Computed values

With r2SCAN+rVV10, we obtain for zinc blende AlN co-doped with 25% Mg and 25% Si on the cation sites (σ = 0, single SQS configuration, Al24Mg12Si12N48) (remark: not checked against measurements) a relative energy with respect to the wurtzite phase of 52.9 meV per formula unit. With r2SCAN+rVV10, we obtain for layered hexagonal phase of GaN with a gadolinium cation fraction of 4.17%, constrained to stay flat (σ = 0, single SQS configuration, Ga46Gd2N48) (remark: not checked against measurements) a relative energy with respect to the wurtzite phase of 458.9 meV per formula unit. With HSE06 on r2SCAN+rVV10 geometries, we obtain for zinc blende GaN with compensating vacancies on 4.17% of the cation sites and compensating vacancies on 4.17% of the N sites (stress-free, Ga46N46 cell) (remark: not checked against measurements) a relative energy with respect to the wurtzite phase of 34.8 meV per formula unit. Calculations on rock salt Al0.75Sc0.25N with P on 8.33% of the anion sites (σ = 0, single SQS configuration, Al36Sc12P4N44) with HSE06 on r2SCAN+rVV10 geometries (remark: the same calculation in r2SCAN+rVV10 missed its lab check) yield a relative energy with respect to the wurtzite phase of 296.0 meV per formula unit. With DFT-LDA, we obtain for rock salt AlN with Mg on 16.7% of the cation sites and Si on 16.7% of the cation sites (stress-free, one quasi-random Al32Mg8Si8N48 cell) (remark: the same calculation in r2SCAN+rVV10 missed its lab check) a relative energy with respect to the wurtzite phase of 204.7 meV per formula unit. With DFT-LDA, we obtain for layered hexagonal (held flat) Ga0.75Sc0.25N with compensating vacancies on 2.08% of the cation sites and compensating vacancies on 2.08% of the N sites (σ = 0, single SQS configuration, Ga35Sc12N47) (remark: not checked against measurements) a relative energy with respect to the wurtzite phase of 230.6 meV per formula unit. With DFT-LDA, we obtain for zinc blende GaN co-doped with 16.7% Mg and 16.7% Hf on the cation sites (σ = 0, single SQS configuration, Ga32Mg8Hf8N48) (remark: not checked against measurements) a relative energy with respect to the wurtzite phase of 21.7 meV per formula unit. Calculations on yttrium-doped rocksalt Zn0.67Mg0.33O, dopant site fraction 8.33%, compensating cation-vacancy site fraction 4.17% (σ = 0, single SQS configuration, Zn26Mg16Y4O48) with r2SCAN meta-GGA (remark: the same calculation in r2SCAN+rVV10 missed its lab check) yield a relative energy with respect to the wurtzite phase of 2.4 meV per formula unit.